Simulation summary

Q: What does r²SCAN give for tetragonal GaIrNiSc (space group I4̄m2)?
A: The states at the Fermi level per eV per atom of its element (Sc 3d) is 0.32, the states at the Fermi level per eV per atom of its element (Ni 3d) is 0.32, the states at the Fermi level per eV per atom of its element (Ir 5d) is 0.21, the states at the Fermi level per eV per atom of its element (Ga 4s) is 0.024 and the states at the Fermi level per eV per atom of its element (Ga 4p) is 0.24.

Q: What does r²SCAN give for orthorhombic AgMg₂Ac (space group Cmcm)?
A: The states at the Fermi level per eV per atom of its element (Ac 6d) is 1.23, the states at the Fermi level per eV per atom of its element (Ac 5f) is 0.16 and the states at the Fermi level per eV per atom of its element (Ag 4d) is 0.029.

Task: estimate the r²SCAN+rVV10 result for tetragonal Y₅SiBi₄ (space group I4/m).
Answer: states at the Fermi level per eV per atom of its element (Y 4d) 0.19, states at the Fermi level per eV per atom of its element (Si 3p) 0.47, states at the Fermi level per eV per atom of its element (Bi 6s) 0.002 and states at the Fermi level per eV per atom of its element (Bi 6p) 0.28

Task: estimate the r²SCAN result for monoclinic Zn₂Cu₂PtNi₂ (space group C2/m).
Answer: states at the Fermi level per eV per atom of its element (Ni 3d) 1.03, states at the Fermi level per eV per atom of its element (Pt 5d) 0.60, states at the Fermi level per eV per atom of its element (Cu 3d) 0.11 and states at the Fermi level per eV per atom of its element (Zn 3d) 0.011